DFT results

crystal & symmetry & theory & result \\
\hline
La2NpN4 & Pbam, #55 & r²SCAN & d_NN(Np–N) 2.02 Å; d_NN(La–N) 2.50 Å \\
FeNi15Sb4 & P4/mmm & r²SCAN & magnetic moment at the Fe site 3.24 μ_B \\